Computed values

A neutral Pt-on-Sn antisite in NbPt6Sn (P4/mmm) (32-atom cell) was studied in HSEsol, where its near-Fermi-level density of states (DOS, window half-width ≈ 0.4 eV) equals 0.327 states/eV per atom.
Neutral v_V (site 3 of 3) in a sheet of WV3Se8 (36 atoms/cell) was studied in DFT-HSE06, where its near-Fermi-level density of states (DOS, window half-width ≈ 0.4 eV) equals 0.171 states/eV per atom, its spin polarization around the Fermi energy equals -37.42 %, its total spin moment ms of the cell equals 6 μB and its max. atomic spin moment ms equals 1.262 μB.
Neutral V_Br in hexagonal FrCoBr3 (P6_3/mmc, No. 194) (30 atoms/cell) was studied in DFT-PBEsol, where its near-Fermi-level density of states (DOS, window half-width ≈ 0.4 eV) equals 0.648 states/eV per atom, its spin polarization around the Fermi energy equals -78.17 %, its total spin moment ms of the cell equals 17 μB and its max. atomic spin moment ms equals 2.334 μB.
Within DFT (LDA), orthorhombic Pd6Au3In2Sb (Immm, No. 71) is found to have a near-Fermi-level density of states (DOS, window half-width ≈ 0.4 eV) of 0.413 states/eV per atom.